Simulation summary

C₂H₅ adsorbed on the (0001) surface of ruthenium precovered with 1.3 cod per nm², 1.59 nm² cell, cod: 1,5-cyclooctadiene / optB88-vdW//rev-vdW-DF2 (remark: the same calculation in rev-vdW-DF2 missed its lab check on clean surfaces; the clean surface's cell may differ in width) / ΔE_ads relative to the clean surface (positive = weaker adsorption) 0.14 eV